[GW (G0W0 from r2SCAN)] InAl2As3 (Pmn21): computed smallest valence-to-conduction band gap at the same k-point = 1.549 eV
[r2SCAN] Mn2O8SnSr2(110) (#12), t_film = 5.2 Å: net spin moment = 0.46 μB per atom
[PBEsol] LaMg8Sb6(10-11) (#148), t_film = 13.3 Å: computed VBM–CBM gap = 0.00 eV
[PET-MAD-S 1.6+D3(BJ) (machine-learned potential)] ClScSe (#59): average volume per atom = 24.7 Å³/atom
[WC] ordered Mg0.4Cd0.4Hg0.2Te(100) (#44), t_film = 4.6 Å: computed VBM–CBM gap = 2.28 eV
[r2SCAN-L] Ag2Al4CuIr(11-20) (#156), t_film = 10.5 Å (remark: doubtful: the cells may differ in a second way, such as a distortion that only some of them made, so their differences needn't come from the stated change): WF = 4.51 eV
[PBEsol] Rh4Co (I4/m), (110) surface, 12.5 Å film: net spin moment = 0.44 μB per atom
[HSE06] In5Al2Sb7 (P1), neutral Sb vacancy (site 4 of 4), 28-atom cell: computed largest energy gap near the Fermi level = 0.207 eV, computed HOMO-LUMO gap = 0.000 eV
[r2SCAN] Al3Hf3Pd2Rh, (10-10) film, thickness ≈ 12 Å, indices referred to the ordered cell, Ag substituted for the outermost Pd: WF = 3.95 eV
[sX-LDA] SbVO4 (I41md) (remark: doubtful): computed largest energy gap near the Fermi level = 2.356 eV
[HSE06] β-digallium triselenide (#9), I at the Se position (I_Se) (site 2 of 3), 1 out of 30: computed largest energy gap near the Fermi level = 2.006 eV, computed HOMO-LUMO gap = 0.000 eV [observed: undoped Ga2Se3 (β, Cc): band gap = 2.04 eV (77 K, indirect, electroabsorption)]
[PET-OMAD-S (machine-learned potential)] C4HfNbTa2(11-20) (#160), t_film = 4.8 Å: surface energy = 3.67 J m⁻²
[HISS] BiSbTe3 (#31), sheet, 1 ML: ionisation energy = 5.52 eV
[PBEsol] Sc2PbZrO6 (Pmn21), neutral Pb vacancy, 40-atom cell: computed largest energy gap near the Fermi level = 2.764 eV, computed HOMO-LUMO gap = 0.301 eV
[r2SCAN] Al4PAsSb2 (Amm2), Se substituting for P, 1 in 4: a-axis length = 4.200 Å, b-axis lattice constant = 8.320 Å, unit-cell edge length c = 11.71 Å, ⟨d_NN⟩ (dopant site, 4-fold coordination) = 2.597 Å, relative variation of the volume per atom = 0.920 %
[HSE06] BCNa (#187): elastic modulus C44 = 48.67 GPa, Poisson's ratio (Hill) = 0.186, v_L (polycrystal) = 10.53 km s⁻¹, speed of sound (shear waves, polycrystal) = 6.545 km s⁻¹, θ_D from elastic constants = 1016 K